Calculated properties

PBEsol gives Sr4CdHgAs4 [Cm] a speed of sound (shear waves, polycrystal) of 2.114 km/s and a Debye temperature from elastic constants of 230.4 K.
PET-OMat-S+D3(BJ) (machine-learned potential) predicts that MgZnCdSSe2 [Cc] has a speed of sound (shear waves, polycrystal) of 2.039 km/s and a Debye temperature from elastic constants of 235.4 K.
PBEsol predicts that BeHg2ZnTe4 [Pmm2] has a speed of sound (shear waves, polycrystal) of 1.697 km/s and a Debye temperature from elastic constants of 183.3 K.
PBEsol gives Ra3Sr3S2O4 [P-1] a speed of sound (shear waves, polycrystal) of 2.043 km/s and a Debye temperature from elastic constants of 234.6 K.
MACE-MPA-0 (machine-learned potential) gives CrCu3TeSe3 [R3m] a speed of sound (shear waves, polycrystal) of 1.685 km/s and a Debye temperature from elastic constants of 192.9 K.
PBEsol predicts that CsInI2 [C2/c] has a speed of sound (shear waves, polycrystal) of 0.783 km/s and a Debye temperature from elastic constants of 71.81 K.
SevenNet-l3i5 (machine-learned potential) predicts that K2SnHfTeSe3 [Pm] has a speed of sound (shear waves, polycrystal) of 1.667 km/s and a Debye temperature from elastic constants of 176.6 K.
MACE-MPA-0 (machine-learned potential) gives RhInSn [Ima2] a speed of sound (shear waves, polycrystal) of 2.112 km/s and a Debye temperature from elastic constants of 258.5 K.
r2SCAN predicts that K2AuCoO4 [Pm] has a speed of sound (shear waves, polycrystal) of 1.999 km/s and a Debye temperature from elastic constants of 252.2 K.
PET-MAD-S 1.6 (machine-learned potential) predicts that BaCa2I5Br [Cm] has a speed of sound (shear waves, polycrystal) of 1.307 km/s and a Debye temperature from elastic constants of 123.4 K.
PET-MAD-S 1.6 (machine-learned potential) gives Ti3Zn6SiGe2 [C2/m] a speed of sound (shear waves, polycrystal) of 2.871 km/s and a Debye temperature from elastic constants of 390.4 K.
PBEsol gives CaY2S3O [Cm] a speed of sound (shear waves, polycrystal) of 3.281 km/s and a Debye temperature from elastic constants of 385.9 K.